DFT results

## IrZnIn₂ in P6₃/mmc
MACE-MPA-0 (machine-learned potential) results
remark: without LO-TO splitting
maximum zone-center phonon frequency (no LO-TO splitting): 185 cm⁻¹

## ordered K₀.₅Li₀.₅CuBr₂ in I222
PBEsol results
remark: without LO-TO splitting
maximum zone-center phonon frequency (no LO-TO splitting): 304 cm⁻¹